## AlSe in P63/mmc
DFT-LDA results
density of states within about 0.2 eV of the Fermi level: 0.418 states/eV per atom
mean Fermi velocity: 5.452 10⁵ m/s
energy relative to the R3m structure: 323.3 meV/atom

## TiMoS3Se in P3m1, +2.25% uniaxial strain along [11-20]
r²SCAN+rVV10 results
density of states within about 0.2 eV of the Fermi level: 0.354 states/eV per atom

## Ag8In in I4/mmm
DFT (PBEsol) results
density of states within about 0.2 eV of the Fermi level: 0.271 states/eV per atom

## Ti₃Mo₃Ge₂Si in P6̄2m, +2% strain along the [0001] axis, no transverse cell relaxation
hybrid DFT (HSE06) results
density of states within about 0.2 eV of the Fermi level: 0.574 states/eV per atom
energy relative to the unstrained cell: 5.369 meV/atom
uniaxial stress, positive in tension: 5.572 GPa

## Nb5Mo in Cmmm
DFT (PBEsol) results
density of states within about 0.2 eV of the Fermi level: 1.231 states/eV per atom

## Cu₈PdPt in P4/m, lattice parameters set to Ir₈PdPt values
r²SCAN+SOC results
density of states within about 0.2 eV of the Fermi level: 0.403 states/eV per atom

## TaZn₆Al in P4/mmm
DFT-LDA results
density of states within about 0.2 eV of the Fermi level: 0.360 states/eV per atom

## CrIrSe in Cmcm, on the lattice of CrIrTe
vdW-DF2 results
density of states within about 0.2 eV of the Fermi level: 0.448 states/eV per atom